{"compound": "V3C2", "space_group": "Cmcm", "method": "HSE06 hybrid DFT", "remark": "doubtful: it includes the strain energy of another functional's geometry", "E_form [eV atom⁻¹]": -0.67}
{"compound": "CuAl2-type Ta2Ni", "method": "r2SCAN meta-GGA", "E_form [eV atom⁻¹]": -0.25}
{"compound": "manganese copper iron germanide (Mn3CuFe2Ge6)", "space_group": "C2/m", "method": "PET-OMat-S (machine-learned potential)", "E_form [eV atom⁻¹]": -0.11}
{"compound": "MnPtGe", "space_group": "P-6m2", "method": "DFT-LDA", "remark": "doubtful: it includes the strain energy of another functional's geometry", "E_form [eV atom⁻¹]": -0.14}
{"compound": "Mo-Ni-Cu compound MoNiCu2", "space_group": "P4mm", "method": "MS-PBEl", "remark": "doubtful: it includes the strain energy of another functional's geometry", "E_form [eV atom⁻¹]": 0.07}
{"compound": "Nb3Ag2", "space_group": "I4/mmm", "method": "r2SCAN meta-GGA", "E_form [eV atom⁻¹]": 0.11}
{"compound": "ordered NaInAs0.5P0.5", "space_group": "P-1", "method": "HSE06 hybrid DFT", "E_form [eV atom⁻¹]": -0.41}
{"compound": "Sb4SiS8", "space_group": "F-43m", "method": "MACE-MPA-0 (machine-learned potential)", "E_form [eV atom⁻¹]": -0.30}
{"compound": "zirconium titanium niobium nitride (ZrTiNbN3)", "space_group": "C2/c", "method": "DFT (PBEsol)", "E_form [eV atom⁻¹]": -1.66}
{"compound": "ordered BaMgAl0.25Ga0.75", "space_group": "I4mm", "method": "DFT (PBEsol)", "E_form [eV atom⁻¹]": -0.28}
{"compound": "La-Ir-Au-Ga compound LaIrAuGa2", "space_group": "P4/nmm", "method": "vdW-DF-C09", "remark": "doubtful: it includes the strain energy of another functional's geometry", "E_form [eV atom⁻¹]": -0.65}
{"compound": "V9Te2Se6", "space_group": "P1", "method": "HSE06 hybrid DFT", "remark": "doubtful: it includes the strain energy of another functional's geometry", "E_form [eV atom⁻¹]": -0.68}
{"compound": "TiTaNbRh", "space_group": "F-43m", "method": "MACE-MPA-0 (machine-learned potential)", "E_form [eV atom⁻¹]": -0.35}
{"compound": "CaMg5P4", "space_group": "P-3m1", "method": "r2SCAN meta-GGA", "E_form [eV atom⁻¹]": -0.96}
{"compound": "Ag-Au compound Ag7Au2", "space_group": "C2/m", "method": "r²SCAN+SOC", "E_form [eV atom⁻¹]": -0.03}
{"compound": "SnGe2Se2Te", "space_group": "Cmc2_1", "method": "SCAN", "remark": "doubtful: it includes the strain energy of another functional's geometry", "E_form [eV atom⁻¹]": -0.15}
{"compound": "tin zinc oxide (Sn3ZnO4)", "space_group": "Pm", "method": "DFT-LDA", "E_form [eV atom⁻¹]": -1.48}
{"compound": "titanium manganese telluride (Ti2MnTe6)", "space_group": "C2/m", "system": "two-dimensional structure, 1 layer thick", "method": "rVV10", "E_form [eV atom⁻¹]": -0.36}
{"compound": "MgHgZn2Te2Se2", "space_group": "P1", "method": "vdW-DF2", "remark": "doubtful: it includes the strain energy of another functional's geometry", "E_form [eV atom⁻¹]": -0.56}
{"compound": "V-W-Mo compound V3W3Mo2", "space_group": "Immm", "method": "DFT (PBEsol)", "E_form [eV atom⁻¹]": -0.10}
{"compound": "ordered Sn0.5Ge0.5S0.5Se0.5", "space_group": "P2_1/m", "system": "two-dimensional structure, 1 layer thick", "method": "SevenNet-l3i5 (machine-learned potential)", "remark": "doubtful: it includes the strain energy of another functional's geometry", "E_form [eV atom⁻¹]": -0.31}
{"compound": "Pb-Ga compound Pb7Ga2", "space_group": "P-31m", "method": "optB86b-vdW", "E_form [eV atom⁻¹]": 0.04}
{"compound": "scandium nickel aluminum silicide (Sc2NiAl4Si2)", "space_group": "I4/mmm", "method": "r2SCAN meta-GGA", "E_form [eV atom⁻¹]": -0.61}
{"compound": "Zr4CoIrPt2Cu4Al4", "space_group": "I-42m", "method": "r2SCAN meta-GGA", "E_form [eV atom⁻¹]": -0.67}
{"compound": "Ru-Ir compound Ru7Ir5", "space_group": "P3m1", "method": "DFT-LDA", "E_form [eV atom⁻¹]": -0.03}
{"compound": "InGeS3", "space_group": "C2/m", "system": "two-dimensional structure, 1 layer thick", "method": "MS-PBEl", "remark": "doubtful: it includes the strain energy of another functional's geometry", "E_form [eV atom⁻¹]": -0.33}
{"compound": "calcium lanthanum silver germanide (Ca2LaAg2Ge2)", "space_group": "R-3m", "method": "r2SCAN meta-GGA", "E_form [eV atom⁻¹]": -0.54}
{"compound": "ZrP2O6F2", "space_group": "P-3m1", "method": "r²SCAN+D3(BJ)", "E_form [eV atom⁻¹]": -2.97}
{"compound": "Co-Pd-Ni compound Co7Pd4Ni5", "space_group": "Pmm2", "method": "HSE06 hybrid DFT", "remark": "doubtful: the cell isn't fully relaxed", "E_form [eV atom⁻¹]": -0.18}
{"compound": "Mg-Ni-In compound Mg2Ni3In", "space_group": "P6_3/mmc", "method": "HSE06 hybrid DFT", "remark": "doubtful: it includes the strain energy of another functional's geometry", "E_form [eV atom⁻¹]": -0.15}
{"compound": "ScHfZrAl3", "space_group": "Imm2", "method": "r2SCAN meta-GGA", "E_form [eV atom⁻¹]": -0.45}
{"compound": "AgSnSiAs3", "space_group": "P1", "method": "PET-MAD-S 1.6 (machine-learned potential)", "E_form [eV atom⁻¹]": -0.02}